Calculated properties

1. BaCaHfZrO<sub>6</sub> in I-4: r2SCAN (remark: doubtful: the cell and its end members may not have kept one structure) excess enthalpy over a mechanical mixture of I-42m BaCaZr<sub>2</sub>O<sub>6</sub> and I-42m BaCaHf<sub>2</sub>O<sub>6</sub> 0.198 meV/atom